Computed values

According to vdW-DF2, NbWSe4 (P-6m2) has an average DOS within approximately ±0.4 eV of the Fermi level of 0.418 states/eV per atom.
At the optB88-vdW level, rock-salt LuS shows an average DOS within approximately ±0.4 eV of the Fermi level of 0.400 states/eV per atom.